rMS-RPBEl predicts that a neutral Ba vacancy (12-fold site) in Ba3Rh2O7 [I4/mmm] (24-atom cell) has a mean density of states in a window of roughly ±0.4 eV centred on E$_{F}$ of 0.482 states/eV per atom, a spin polarisation near the Fermi level of -50.39 %, a total spin magnetic moment of the cell of 6.154 μB and a largest atomic spin magnetic moment of 0.800 μB.
DFT-PBEsol gives a neutral Nb antisite on the Hf site (site 2 of 2) in hafnium zirconium niobium nitride (Hf$_{3}$ZrNb$_{2}$N$_{6}$) [P-6m2, No. 187] (48-atom supercell) a mean density of states in a window of roughly ±0.4 eV centred on E$_{F}$ of 0.359 states/eV per atom.